Calculations on MgCdZn2Te4 (R3m) with r2SCAN yield a formation energy per atom of -0.67 eV/atom.
Calculations on orthorhombic ZrBiSe (Immm) with r2SCAN+SOC yield a formation energy per atom of -0.88 eV/atom.
Calculations on Ru4NiPt3P4 (P-43m) with r2SCAN+rVV10 yield a formation energy per atom of -0.51 eV/atom.
With MACE-MPA-0 (machine-learned potential), we obtain for cubic MgNbZn$_2$ (Fm-3m) a formation energy per atom of 0.09 eV/atom.